non-crystalline Ga₂O₃, Ga atom (with a share of the trapped electrons; neighbours O at 1.87, 1.87 and 1.88 Å; nearest metal Ga at 2.36 Å; 4.85 Å from the defect) at an O vacancy holding one H (charge -1; as H on metal; the missing O was bonded to 3 Ga; nearest metals Ga at 1.6 Å, Ga at 1.9 Å, Ga at 2.4 Å, Ga at 3.2 Å and Ga at 3.5 Å) by HSE06 ΔSCF on r²SCAN geometries (remark: not checked against measurements; a learned potential made the glass; metals trap two of the electrons, and in HSE06 such forms are almost never as stable as charge +1; without the cell's charged background, about 0.2 eV higher per unit of positive charge) => ΔBE(Ga 2p) relative to the Ga mean in the defect-free film -0.68 eV
amorphous In-Ga-O with In:Ga = 1:5, nearest metal to an H on metal at an O vacancy holding two H (charge 0) by HSE06 ΔSCF on r²SCAN geometries (remark: not checked against measurements; a learned potential made the glass) => mean Ga 2p core-level binding-energy shift over 4 Ga sites (relative to the Ga mean in the defect-free film) -0.50 eV, Ga 2p CLS (min. of 4 Ga sites, site BE minus average Ga BE in the defect-free film) -0.68 eV, maximum ΔEB(Ga 2p) over 4 Ga-occupied sites, referenced to the mean for Ga in the defect-free film -0.35 eV, dispersion (1 s.d.) of gallium 2p core-level shifts among the 4 such sites occupied by gallium 0.13 eV
GaAs, vacant arsenic site (Va_As), charge -1, atom: Ga with 4 As at 2.44 to 2.47 Å, 4.8 Å from the defect by r²SCAN ΔSCF (remark: such values missed their lab check, which had only other elements; one k-point can split like atoms by about 0.3 eV) => ΔBE(Ga 2p) vs. defect-free bulk -0.31 eV, Ga 2p initial-state CLS vs. defect-free bulk -0.29 eV, final-state relaxation contribution to the Ga 2p BE shift from the perfect-lattice value -0.02 eV
amorphous In-Ga-Zn oxide (In:Ga:Zn = 4:2:3), Ga atom (neighbours O at 1.83, 1.94, 1.95, 1.98 and 2.01 Å; nearest metal Zn at 3.07 Å), defect-free, quenched sample 5 by r²SCAN ΔSCF (remark: not checked against measurements; a learned potential made the glass) => ΔBE(Ga 2p) relative to the Ga mean in the defect-free film 0.28 eV